compound  system  functional  ¹³C isotropic hyperfine parameter a_iso [MHz]  dipolar ¹³C hyperfine coupling constant T (A∥ = a_iso + 2T) [MHz]  site spin magnetisation (Voronoi-cell integration) [electrons]
zincblende SiC  complex formed by a carbon-on-silicon antisite and a carbon-on-silicon antisite, 3C polytype, charge +1, spin 1/2, about Cs symmetry, nucleus: C with 1 C at 1.53 Å and 3 Si at 1.96 to 1.97 Å, 3.15 Å from the atom with the most spin, mean of 2 alike  DD-PBE0 on HSE06 geometries  6.36  2.85  0.025